Calculated properties

Crystal & Space group & Functional & Remark & Formation energy from the elements [eV/atom] \\
\hline
monoclinic Y$_3$Sc$_5$C$_2$N$_2$S$_4$ & Cm & DFT (PBEsol) & - & -1.7 \\
tetragonal HfCu$_4$Zn$_4$ & I4/mmm & vdW-DF2 & doubtful: it includes the strain energy of another functional's geometry & 0.0 \\